compound; symmetry; case; functional; remark; adsorption energy of H by r2SCAN [eV]
Ni7CuSi4; Pm; slab: large; DFT-r2SCAN; −0.39 eV and −0.69 eV on other faces; -0.63
C14 ZrAl2; P63/mmc; slab: large; DFT-r2SCAN; −0.68 eV and −0.53 eV on other faces; -0.81